First-principles data

Crystal; Symmetry; System; Theory; Result
orthorhombic K2BC3N3; Fdd2; germanium substitutional on nitrogen (5-fold site), substitution level 1/12; r2SCAN; substitution energy E_sub 3.77 eV
monoclinic Sr2PtZn; P2_1/m; -; r2SCAN; mean atomic volume 28.6 Å³ per atom